First-principles data

With DFT-LDA, we obtain for the (1 0 0) facet of C54-Si$_2$Ti (slab thickness = 4.8 Å) a D(E) averaged from about 0.2 eV below to about 0.2 eV above E$_F$ of 0.621 states/eV per atom.

With DFT (PBE), we obtain for the (0 0 1) facet of osbornite (NTi) (slab thickness = 6.3 Å) a D(E) averaged from about 0.2 eV below to about 0.2 eV above E$_F$ of 0.387 states/eV per atom.

With DFT (PBE), we obtain for the (1 0 0) facet of tetragonal AlGeNa [P4/nmm, No. 129] (slab thickness = 6.3 Å) a D(E) averaged from about 0.2 eV below to about 0.2 eV above E$_F$ of 0.307 states/eV per atom.

With DFT (r2SCAN), we obtain for the (1 1 0) facet of orthorhombic CoGeNiSi [Pmm2, No. 25] (slab thickness = 8.9 Å) a D(E) averaged from about 0.2 eV below to about 0.2 eV above E$_F$ of 0.605 states/eV per atom.

Calculations on the (11$\bar{2}$0) facet of rhombohedral AlAuNi$_2$Sb$_2$ [R3m, No. 160] (slab thickness = 6.2 Å) with DFT (PBEsol) (remark: doubtful) yield a D(E) averaged from about 0.2 eV below to about 0.2 eV above E$_F$ of 0.654 states/eV per atom.

With DFT (r2SCAN), we obtain for the (1 0 0) facet of monoclinic GeSiW [C2/m, No. 12] (slab thickness = 8.0 Å) a D(E) averaged from about 0.2 eV below to about 0.2 eV above E$_F$ of 0.534 states/eV per atom.

With DFT-LDA, we obtain for the (1 1 0) facet of tetragonal NiZn (slab thickness = 11.3 Å) a D(E) averaged from about 0.2 eV below to about 0.2 eV above E$_F$ of 0.395 states/eV per atom.

Calculations on the (0 1 0) facet of orthorhombic InNi$_2$Sb [Pmn2$_1$, No. 31] (slab thickness = 18.3 Å) with DFT (PBEsol) yield a D(E) averaged from about 0.2 eV below to about 0.2 eV above E$_F$ of 0.530 states/eV per atom.

With DFT (PBEsol), we obtain for the (10$\bar{1}$0) facet of trigonal CrSe$_2$V [P$\bar{3}$m1, No. 164] (slab thickness = 12.6 Å) (remark: not the ground state; doubtful) a D(E) averaged from about 0.2 eV below to about 0.2 eV above E$_F$ of 0.737 states/eV per atom, a near-E$_F$ spin polarization of 32.42 % and a maximum local spin moment of 3.375 μ_B.

Calculations on the (0 0 1) facet of orthorhombic Co$_3$Ir$_2$ [Immm, No. 71] (slab thickness = 12.9 Å) with DFT (PBE) yield a D(E) averaged from about 0.2 eV below to about 0.2 eV above E$_F$ of 1.465 states/eV per atom, a near-E$_F$ spin polarization of -27.87 % and a maximum local spin moment of 1.722 μ_B.

Calculations on trigonal CNbTa [P3m1, No. 156] with optB88-vdW yield a D(E) averaged from about 0.2 eV below to about 0.2 eV above E$_F$ of 0.296 states/eV per atom.

With DFT (PBE), we obtain for a sheet of HSn$_3$ a D(E) averaged from about 0.2 eV below to about 0.2 eV above E$_F$ of 0.029 states/eV per atom.

Calculations on ThCu2Si2 [P4/nmm] with DFT (r2SCAN) yield a D(E) averaged from about 0.2 eV below to about 0.2 eV above E$_F$ of 0.248 states/eV per atom.

With DFT (PBEsol), we obtain for the (1 1 0) facet of bcc Fe (slab thickness = 4.0 Å) a D(E) averaged from about 0.2 eV below to about 0.2 eV above E$_F$ of 1.199 states/eV per atom, a near-E$_F$ spin polarization of -54.26 % and a maximum local spin moment of 2.599 μ_B.

Calculations on the (0 0 1) facet of tetragonal CsO$_4$Se [I4$_1$/amd, No. 141] (slab thickness = 7.3 Å) with DFT (r2SCAN) yield a D(E) averaged from about 0.2 eV below to about 0.2 eV above E$_F$ of 1.365 states/eV per atom.

With DFT-LDA, we obtain for a (111) film of LiZn (slab thickness of about 11 Å) a D(E) averaged from about 0.2 eV below to about 0.2 eV above E$_F$ of 0.373 states/eV per atom.

With DFT (PBEsol), we obtain for the (11$\bar{2}$0) facet of rhombohedral CNZr$_2$ [R$\bar{3}$m, No. 166] (slab thickness = 9.8 Å) a D(E) averaged from about 0.2 eV below to about 0.2 eV above E$_F$ of 0.397 states/eV per atom.

Calculations on the (1 0 0) facet of rutile O$_2$V (slab thickness = 4.5 Å) with DFT (PBEsol) yield a D(E) averaged from about 0.2 eV below to about 0.2 eV above E$_F$ of 0.382 states/eV per atom and a near-E$_F$ spin polarization of 99.34 %.

With DFT (PBE), we obtain for the (11$\bar{2}$0) facet of rhombohedral HfTa [R$\bar{3}$m, No. 166] (slab thickness = 9.1 Å) a D(E) averaged from about 0.2 eV below to about 0.2 eV above E$_F$ of 1.273 states/eV per atom.

With DFT (r2SCAN), we obtain for the (1 0 0) facet of orthorhombic CHf$_2$Si [Imm2, No. 44] (slab thickness = 4.6 Å) a D(E) averaged from about 0.2 eV below to about 0.2 eV above E$_F$ of 0.647 states/eV per atom.

Calculations on monoclinic TaTe$_4$V [P2/m, No. 10] with DFT-LDA yield a D(E) averaged from about 0.2 eV below to about 0.2 eV above E$_F$ of 0.686 states/eV per atom, a near-E$_F$ spin polarization of 6.62 % and a maximum local spin moment of 0.830 μ_B.

Calculations on the (1 0 0) facet of B27 SiTi (slab thickness = 9.7 Å) with DFT (r2SCAN) yield a D(E) averaged from about 0.2 eV below to about 0.2 eV above E$_F$ of 0.501 states/eV per atom.

With DFT (PBEsol), we obtain for the (1 0 1) facet of tetragonal GeSbZr [P4/nmm, No. 129] (slab thickness = 10.4 Å) a D(E) averaged from about 0.2 eV below to about 0.2 eV above E$_F$ of 0.361 states/eV per atom.

With DFT-LDA, we obtain for the (0 1 0) facet of orthorhombic AgCa [Cmcm, No. 63] (slab thickness = 22.8 Å) (remark: doubtful) a D(E) averaged from about 0.2 eV below to about 0.2 eV above E$_F$ of 0.666 states/eV per atom.

With DFT-LDA, we obtain for a (110) film of NaBi (about 12 Å thick ({100} on the underlying cubic axes)) (remark: doubtful) a D(E) averaged from about 0.2 eV below to about 0.2 eV above E$_F$ of 0.637 states/eV per atom.

With DFT (PBEsol), we obtain for trigonal LiMg$_2$ [P$\bar{3}$m1, No. 164] a D(E) averaged from about 0.2 eV below to about 0.2 eV above E$_F$ of 0.439 states/eV per atom.

With DFT (r2SCAN), we obtain for WMo2 [Cmcm] a D(E) averaged from about 0.2 eV below to about 0.2 eV above E$_F$ of 0.498 states/eV per atom.

Calculations on orthorhombic N$_3$Ti$_2$Zr [Immm, No. 71] with DFT (r2SCAN) yield a D(E) averaged from about 0.2 eV below to about 0.2 eV above E$_F$ of 0.401 states/eV per atom.

Calculations on the (1 0 0) facet of orthorhombic HfO$_4$W [Pmn2$_1$, No. 31] (slab thickness = 7.6 Å) with DFT (r2SCAN) yield a D(E) averaged from about 0.2 eV below to about 0.2 eV above E$_F$ of 0.252 states/eV per atom.

With DFT (PBEsol), we obtain for AlB2-type B$_2$Mg a D(E) averaged from about 0.2 eV below to about 0.2 eV above E$_F$ of 0.235 states/eV per atom and an average v$_F$ of 8.407 10⁵ m/s.

Calculations on the (0 1 0) facet of orthorhombic MoNbW [Fmm2, No. 42] (slab thickness = 9.0 Å) with DFT (PBE) yield a D(E) averaged from about 0.2 eV below to about 0.2 eV above E$_F$ of 0.740 states/eV per atom.

With DFT (PBEsol), we obtain for a (0001) film of LaAl3 (about 9 Å thick, with Au for the outermost Al) a D(E) averaged from about 0.2 eV below to about 0.2 eV above E$_F$ of 0.645 states/eV per atom.